Crystal	Symmetry	Theory	Reciprocal of the direction-averaged inverse hole effective mass [m₀]
Hf2SnGeO8	Cmmm	vdW-DF	1.897
C₆H₁₄N₂	#14	r2SCAN+D3(BJ)	2.186